1. hexagonal Ti$_8$Sb (space group P6$_3$/mmc): r2SCAN volume 17.8 Å³/atom